With evGW@r²SCAN, we obtain for GeSi₂ (P3̄m1) a theoretical smallest direct gap of 2.064 eV.
With DFT-LDA, we obtain for InAlPSb (Pmm2) (at p = 1 GPa) a theoretical smallest direct gap of 0.211 eV.